ZrCoSi (space group Pnma), +3% biaxial strain in the (100) plane, other dimensions held by HSE06 -> density of states within about 0.4 eV of the Fermi level 0.481 states/eV per atom, energy relative to the unstrained cell 33.55 meV/atom, mean in-plane stress, positive in tension 11.51 GPa
Ta2Mn3Al (space group Cmmm), -2.4% biaxial strain in the (001) plane by PBEsol -> volume 13.0 Å³/atom
Zr3Rh (space group Pm-3n) by r2SCAN -> lowest optical phonon at the zone centre (negative if imaginary) 78.07 cm⁻¹
Cd5HgS3TeSe2 (space group Cm) by HSE06 -> calculated smallest direct gap 1.089 eV
RuCo3Al4 (space group P4/mmm) by LDA -> volume 11.5 Å³/atom
YAg3Al2 (space group Cmmm) by r2SCAN -> density of states within about 0.2 eV of the Fermi level 0.380 states/eV per atom
hafnium germanate (space group Cmmm), -3.6% biaxial strain in the (100) plane, other dimensions held by HSE06 -> onset of strong absorption (10 per μm) 6.922 eV, reflectance at 589 nm 10.21 %, refractive index at 589 nm 1.939, extinction coefficient at 589 nm 0.000, refractive index at 193 nm 2.250, extinction coefficient at 193 nm 0.112
ordered Hg0.8Zn0.2Se0.8Te0.2 (space group Imm2), +1% biaxial strain in the (001) plane by SevenNet-l3i5 (machine-learned potential) -> volume 30.7 Å³/atom
BaNbB4 (space group P6/mmm), on the lattice of CaNbB4 by r2SCAN -> density of states within about 0.2 eV of the Fermi level 0.353 states/eV per atom
Co3GeTe4 (space group I-42m), spins ferromagnetic by r2SCAN -> density of states within about 0.4 eV of the Fermi level 0.592 states/eV per atom, spin polarisation near the Fermi level -78.96 %, largest spin moment on one atom 2.152 μB
ordered Mg0.5Cd0.5B2 (space group Pmmm) by PBEsol -> reflectance at 589 nm 69.26 %, refractive index at 589 nm 1.013, extinction coefficient at 589 nm 3.022, refractive index at 193 nm 3.262, extinction coefficient at 193 nm 1.643
ZrTa2Fe3 (space group P4/mmm), spins alternating (100) planes by r2SCAN -> density 11.51 g/cm³, mean distance to the nearest neighbour 2.648 Å
C10H4As2S2 (space group P21/c) by r2SCAN+D4 -> hole mass (harmonic mean over directions) 4.298 m_e
GaSb2Se (space group R3m) by GAM -> density of states within about 0.2 eV of the Fermi level 0.414 states/eV per atom, mean Fermi velocity 5.285 10⁵ m/s
CaMg5Se6 (space group C2/m), +1.6% biaxial strain in the (100) plane by r2SCAN-L -> electron effective mass 0.37 m_e
KNbS2 (space group P-6m2) by LDA -> electron effective mass 0.78 m_e